According to r2SCAN+rVV10, the (10-14) surface of rhombohedral BiAlO3 [R3c] has a surface energy per unit area of 1.51 J/m2.